DFT results

cubic NaCl(100) with a cubic ScAs(100) overlayer by r2SCAN+rVV10 → shortest film–substrate distance 2.84 Å, interface dipole potential 1.66 eV
P63/mmc BN(0001) on C2/m Ga2O3(100) by r2SCAN+rVV10 → W_sep 0.39 J m-2, shortest film–substrate distance 2.99 Å, interface dipole potential -0.28 eV
interface of AlGaAs (12.5% Al) with InAlP (25% In) on GaAs(001) by HSE06 + SOC → CBO (In0.25Al0.75P relative to Al0.125Ga0.875As) -0.151 eV, VBO (Al0.125Ga0.875As relative to In0.25Al0.75P) 0.761 eV, calculated bandgap of Al0.125Ga0.875As 1.439 eV, calculated bandgap of In0.25Al0.75P 2.049 eV
Cr(110)/PbWO4(101) (scheelite structure) by r2SCAN+rVV10 (remark: this method failed a lab check: a work of adhesion's change between two substrates) → W_sep 1.25 J m-2, min(W_sep, 2γ_metal) 1.25 J m-2, Young's contact angle 127 degrees